Calculated properties

Crystal	Space group	Functional	Rigidity modulus [GPa]	E-modulus [GPa]	Poisson ratio	Density [g/cc]	Bulk modulus −V(∂P/∂V) [GPa]	Universal anisotropy index A^U
dysprosium oxysulfate (Dy2O2(SO4))	C2/c, no. 15	r²SCAN	55.0	146	0.32	7.16	137	0.61